We ran r2SCAN meta-GGA on B2 TiCo in Pm-3m and found that its energy of the cheapest swap of two unlike atoms is 2.48 eV.

We ran r2SCAN+rVV10 on Sc3SiTe2 in P-3m1 and found that its volume is 23.7 Å³ per atom.

When AsGeTe2 in P4/mmm is calculated with r2SCAN+rVV10, the density is 6.53 g/cm³, the energy above competing phases is 109 meV/atom, the cohesive energy is 2.96 eV/atom and the states at Fermi level is 0.48 per eV per atom.

We ran r2SCAN meta-GGA on the Hg1201 (101) surface in P4/mmm and found that its ionization potential is 3.44 eV.

We ran HSE06 hybrid DFT on monoclinic gallium telluride and found that its calculated least direct gap is 1.70 eV. Experiment gives GaTe (C2/m) a band gap of 1.7 eV (monoclinic).

We ran r2SCAN+rVV10 on carbon subsulfide in Cmce and found that its bulk modulus is 8 GPa.

When barium tetraborate in Pnma is calculated with HSE06 hybrid DFT, the calculated band gap is 8.39 eV.

We ran DD-r2SCANH on 3C-silicon carbide and found that its calculated band gap is 2.60 eV. When it is measured, the band gap is 2.23 eV (3C, 298 K, indirect).